First-principles data

PBE0-D3(BJ)//ωB97X-D3(BJ) predicts that the gas-phase dissociative ionization e⁻ + GaMeBr2 → GaBr2⁺ + CH3 + 2 e⁻ (remark: not checked against measurements) has a 0 K thermochemical limit for the reaction of 10.86 eV.
PBE0-D3(BJ)//ωB97X-D3(BJ) gives gaseous Si2H5Cl (name: chlorodisilane) an IP_vert of 10.20 eV and an AIE of 9.41 eV.
CCSD(T) with measured sublimation enthalpies predicts that the reaction 2 MoO2Br2(g) + SiH(CH3)3(g) → Mo(s) + MoOBr2(g) + SiBr2(g) + 3 CO(g) + 5 H2(g) has a ΔH_298K for the reaction of 6.48 eV.
r²SCAN+rVV10 on rev-vdW-DF2 geometries gives an ordered monolayer of the alcohol C10H5F17O (R-OH → RO* + H*, R = 1H,1H,2H,2H-perfluorodecyl, H* on a surface anion) on bare (0001)-oriented α-Al2O3 substrate (remark: not checked against measurements; a small difference, which magnifies errors) an energy change per molecule added on taking the packing density from 2.56 to 3.41 per nm² (negative if energy is released) of -2.5 eV.